Calculated properties

compound & system & functional & mean Bader charge on the bonded Mo neighbors before the kick [e] \\
\hline
clean Mo(110) surface after addition of 28.6 H/nm² & recoil ejection of MoH2 from the surface, kick along the outward normal to the group MoH2 as a whole, which has 6 Mo-Mo and 5 Mo-H bonds to the surface and whose Mo lies 1.59 Å below the highest atom, 0.84 nm² cell at 0 K & r2SCAN meta-GGA & 0.51 \\